Calculated properties

We ran r²SCAN on ZrRu$_2$Si$_2$ in I4/mmm and found that its compression modulus is 203 GPa.
When Rb$_2$CaNiF$_6$ in P4/mmm is calculated with r2SCAN+U, the maximum atomic magnetic moment μ$_{max}$ is 1.73 μB, the saturation magnetic polarisation J$_s$ is 0.00 T and the energy of the lowest non-ferromagnetic order relative to the ferromagnetic state is -32 meV per magnetic atom.
When TlCrSe$_2$ in R$\bar{3}$m is calculated with r²SCAN, the net magnetisation per magnetic atom with non-collinear spins allowed is 3.01 μB.
We ran r²SCAN on SrNiSi in P6$_3$/mmc and found that its E$_{form}$ is -0.42 eV/atom.
When TlHgOF$_3$ in P4/nmm is calculated with PBE, the density is 9.04 g/cm³, the energy relative to the most stable decomposition products is 61 meV atom⁻¹, the atomisation energy per atom is 2.71 eV/atom and the electronic density of states at the Fermi level N(E$_F$) is 0.11 per eV per atom.
When Li$_2$HgS$_2$ in I4/mmm is calculated with PBEsol, the Debye-averaged speed of sound is 1.09 km/s, the maximum sound velocity over all directions is 4.59 km/s, the minimum acoustic velocity v$_{min}$ over all propagation directions is 0.47 km/s, the polycrystalline acoustic impedance is 10.2 MRayl and the Cahill minimum thermal conductivity κ$_{min}$ at room temperature is 0.32 W m⁻¹ K⁻¹.
When BaCo$_2$O$_4$ in C2 is calculated with r2SCAN+U, the density is 4.79 g/cm³.
When Tl$_2$Hg$_3$S$_4$ in P3m1 is calculated with PBEsol, the density is 7.96 g/cm³.